Calculated properties

1. TlNpO2(CO3) [P63/mmc]: r2SCAN meta-GGA effective mass of electrons 49.00 mₑ
2. RbNaTlSb [R3m, #160]: r²SCAN+rVV10 E above hull 30 meV per atom, E_coh 2.18 eV atom⁻¹, ρ 4.94 g/cm^3, formation energy per atom including spin-orbit coupling -0.406 eV atom⁻¹
3. La4Pt3Cu [Pmm2, #25]: r2SCAN meta-GGA stiffness matrix element C11 104 GPa, stiffness matrix element C12 59.9 GPa, stiffness matrix element C13 64.8 GPa, stiffness matrix element C22 99.4 GPa, stiffness matrix element C23 75.1 GPa, stiffness matrix element C33 91.7 GPa
4. Fr2Rb3H5 [C2/m, #12]: r²SCAN+rVV10 electron effective mass for density of states calculations 0.70 mₑ, effective DOS Nc (T = 300 K) 1.5e+19 per cm³, splitting between the lowest and second-lowest conduction bands 0.74 eV, hole eff. mass 1.2 mₑ, hole DOS mass mdh 1.4 mₑ, effective density of states in the valence band at 300 K 4.4e+19 per cm³
5. HfNi14Ga [P4/mmm, #123]: r2SCAN meta-GGA n(Hf 5d) per atom summed over filled states 3.3, occupied Hf 5d band center relative to the Fermi level -3.40 eV, n(Ni 3d) per atom summed over filled states 8.8, occupied Ni 3d band center relative to the Fermi level -2.20 eV, n(Ga 4s) per atom summed over filled states 1.3, occupied Ga 4s band center relative to the Fermi level -7.83 eV
6. Y3Mg3PdCuAg [P-6, #174]: r2SCAN meta-GGA bulk modulus K 66 GPa
7. Li6CuF8 [I4/mmm, #139]: r²SCAN+U n(Cu 3d) per atom summed over filled states 9.1, normalized first moment of the occupied Cu 3d projected density of states about the VBM -3.47 eV, n(F 2p) per atom summed over filled states 5.8, normalized first moment of the occupied F 2p projected density of states about the VBM -3.47 eV
8. BaYFe2O5 [P4/mmm, #123]: r²SCAN+U net magnetic moment μ 0.00 μB/atom